DFT results

* wz-ZnO with a cation-site Cd concentration of 25%, (0001) layer biaxially strained by +2%, one Zn36Cd12O48 quasirandom cell, no configurational averaging: PBEsol (remark: not checked against measurements; the gap is narrow, which makes responses unsure) static k value perpendicular to the c-axis at fixed strain 12.27, static k value along c at fixed strain 13.06
* methylated amorphous SiO2 (a model of SiOCH), with 2.8 Si-CH3 and 1.4 OH per nm², carrying the product of O-H* + Ru(tmm)(CO)3 → O-Ru(CO)3(tmm·H)*, H2 adsorbed, 1.45 nm² supercell: ωB97M-V//r²SCAN+rVV10 (remark: not checked against measurements; one patch of a glass that a learned potential made; the precursor's own reaction is doubtful; the slab may have a lower form) molecular E_ads, negative for exothermic adsorption -0.08 eV